DFT results

When GaNbO<sub>4</sub> (space group C2/m) is calculated with r2SCAN, the maximum directional lattice thermal conductivity at 300 K from the Boltzmann transport equation with r2SCAN is 11.04 W/(m·K).
We ran r2SCAN on AgMg<sub>2</sub>InSe<sub>4</sub> (space group Cm) and found that its maximum directional lattice thermal conductivity at 300 K from the Boltzmann transport equation with r2SCAN is 1.74 W/(m·K).